Calculated properties

Mg2NbIn in P4/mmm, neutral In vacancy, 32-atom cell, from the pure elements; DFT-PBEsol; E_f: 2.69 eV
ordered PtS₀.₅Se₁.₅, In replacing Pt (next to 6 Se) in a sheet, on 1 of 12 sublattice sites; hybrid DFT (HSE06) (remark: doubtful: it includes the strain energy of another functional's geometry); substitution energy: 1.02 eV
trigonal Pt₃TeS₂Se₃ in P3m1, trigonal, neutral Pt monovacancy (next to 3 Se and 3 Te), supercell size: 36 atoms; rVV10; average DOS within approximately ±0.4 eV of the Fermi level: 0.343 states/eV per atom
tetragonal Ir₄PtAl₅ in P4/mmm, tetragonal; r2SCAN+SOC; average DOS within approximately ±0.4 eV of the Fermi level: 0.201 states/eV per atom
(100)-oriented orthorhombic RbBaBr₃ surface in Pmmn, orthorhombic, thickness t = 12.2 Å; HSE12s; CBM depth below vacuum: 1.26 eV
monoclinic Pd₅Ag₂ in C2/c, monoclinic; EAM (force field); compression modulus: 164 GPa
(101̄0)-oriented rhombohedral LiTl₂TiCl₆ surface in R3̄, rhombohedral, thickness t = 8.0 Å; r2SCAN+rVV10; total magnetic moment per atom: 0.10 μB/atom
Ta2W3C5 in P-6m2, neutral Ta vacancy, 40-atom cell, from the pure elements; MACE-MPA-0 (machine-learned potential); E_f: 4.21 eV
fluorite-type PtSn₂; DFT (LDA); average DOS within approximately ±0.4 eV of the Fermi level: 0.360 states/eV per atom
orthorhombic MoSi₂ in Pnma, orthorhombic, As replacing Si (10-fold site), on 1 of 16 sublattice sites; MACE-MPA-0 (machine-learned potential); substitution energy: 0.79 eV
(100)-oriented tetragonal Y₄N₃ surface in I4/mmm, tetragonal, thickness t = 12.2 Å; hybrid DFT (HSE06); computed band gap Eg: 0.00 eV
orthorhombic Mn₂Ge in Fmmm, orthorhombic; DFT (LDA); average DOS within approximately ±0.4 eV of the Fermi level: 0.979 states/eV per atom; spin polarisation in the vicinity of the Fermi level: -29.38 %; maximum local spin moment: 3.667 μ_B
orthorhombic Co₇Ni₅ in Pmm2, orthorhombic, neutral Co monovacancy (site 1 of 5), supercell of 36 atoms, under nickel-rich conditions; DFT (r2SCAN) (remark: doubtful: it includes the strain energy of another functional's geometry); E_f: 1.60 eV
TaNb₂, (001) surface slab, approximately 10 Å thick, with Hf on the outermost Nb sites; DFT (LDA); WF: 3.67 eV
tetragonal Y₂Ni₄Ga₃Si in P4̄m2, tetragonal, neutral Y monovacancy, supercell size: 30 atoms; DFT (r2SCAN); average DOS within approximately ±0.4 eV of the Fermi level: 0.599 states/eV per atom
tetragonal Ti₃As in I4̄, tetragonal, Ge replacing As, x_Ge = 25%; hybrid DFT (HSE06); average DOS within approximately ±0.4 eV of the Fermi level: 0.494 states/eV per atom